Within r²SCAN+rVV10, 2H-tungsten disulfide (#194) is found to have an elastic constant C33 of 50.63 GPa, an elastic constant C44 of 16.09 GPa and a Poisson's ratio (Hill average) of 0.214.
Within HSE06, Sc5Ru4In (P4/mmm) is found to have an elastic constant C33 of 169.5 GPa, an elastic constant C44 of 51.96 GPa, a Poisson's ratio (Hill average) of 0.292, a longitudinal speed of sound in a polycrystal of 5.349 km/s, a transverse speed of sound in a polycrystal of 2.897 km/s and an elastic Debye temperature of 370.7 K.